DFT results

U₂O₂TeS [P4mm]; DFT (r2SCAN); volume 19.4 Å³/atom
AcRu₂C₂ [Fddd]; DFT (r2SCAN); volume 14.7 Å³/atom
KNaTiO3 [C2/c]; DFT (r2SCAN); volume 14.2 Å³/atom
Tl₂Sn₂S₃ [C2/c]; r2SCAN+rVV10; volume 27.3 Å³/atom